Computed values

Compound & Symmetry & Case & Method & Remark & Result \\
\hline
In2ZnSiO6 & R-3 & Sn atom occupying a Si lattice site (Sn_Si), 1 out of 4 & r2SCAN meta-GGA & - & length of lattice vector a 5.330 angstrom; unit cell dimension c 13.31 angstrom; mean dopant-site bond length (CN = 6) 2.029 angstrom; relative change in mean atomic volume 4.899 % \\
Ag7ZnPt & Imm2 & - & GGA-PBEsol & - & cell volume per atom 16.1 Å³/atom \\
Ga4AuRh3La2 & P-4m2 & neutral O interstitial (O_i), relative to the pure elements, supercell of 30 atoms & HSE06 hybrid DFT & doubtful: it includes the strain energy of another functional's geometry & defect formation enthalpy ΔH_f -2.81 eV \\
In2Ga3P5 & I-4m2 & neutral P vacancy (next to 4 Ga), 30-atom cell, from the pure elements & r2SCAN meta-GGA & - & defect formation enthalpy ΔH_f 4.02 eV \\
IrCs3H6 & Fm-3m & (110) facet, film 9.5 angstroms in thickness & DFT-LDA & - & electron affinity (EA) 2.05 eV \\
FeCo4Ni4 & I4/mmm & (001) surface, 3.5 Å film & DFT-LDA & doubtful: it includes the strain energy of another functional's geometry & surface energy 3.43 J/m2 \\
chalcopyrite InCuS2 & I-42d & Ta atom occupying an In lattice site (Ta_In), 1 out of 8 & r2SCAN+D3(BJ)-ATM & - & ΔE_sub 1.02 eV \\
Zn5AuPd4 & P4/mmm & neutral Zn-on-Au antisite (Zn_Au), relative to the pure elements, supercell of 40 atoms & N12 & doubtful: it includes the strain energy of another functional's geometry & defect formation enthalpy ΔH_f 0.28 eV \\
NbCa5N4F2 & Amm2 & neutral F monovacancy (V_F), relative to the pure elements, supercell of 36 atoms & GGA-PBEsol & - & defect formation enthalpy ΔH_f 5.38 eV \\
Ag3GeTe4 & Pmn21 & - & PET-OMAD-S (machine-learned potential) & - & formation enthalpy 0.01 eV per atom \\
InSb3S2Te4 & P1 & two-dimensional (2D) nanosheet, 1-layer & PET-OMat-S (machine-learned potential) & doubtful: it includes the strain energy of another functional's geometry & formation enthalpy -0.17 eV per atom \\
ZnAu4Sr2Ge3 & P-4m2 & neutral interstitial Ge (Ge_i), 30-site supercell & HSE06 hybrid DFT & - & DOS near E_F (about ±0.4 eV) 0.303 states/eV per atom \\
Ga3Ta4Hf4Si & P2 & - & r2SCAN meta-GGA & - & DOS near E_F (about ±0.4 eV) 0.427 states/eV per atom; modulus of rigidity (Hill average) 113.1 GPa; Young's modulus E in the Hill approximation 277.1 GPa; mixing enthalpy with respect to Ima2 HfTaGa and Ima2 HfTaSi -4.898 meV/atom; Voigt-Reuss-Hill Poisson ratio ν_VRH 0.225; longitudinal acoustic velocity (polycrystalline average) 4.940 km s⁻¹ \\
MnTi2Se4S2 & C2/m & - & r2SCAN meta-GGA & doubtful: it includes the strain energy of another functional's geometry & formation enthalpy -1.15 eV per atom \\
Ba2CN2Br2 & C2/m & Te atom occupying a Br lattice site (Te_Br), 1 out of 8 & PBEsol+D3 & - & computed largest spacing between adjacent energy levels near the Fermi level 3.186 eV; computed E_gap (HOMO-LUMO) 0.181 eV \\
Au4Cu3 & I4/mmm & - & r2SCAN meta-GGA & - & DOS near E_F (about ±0.4 eV) 0.283 states/eV per atom \\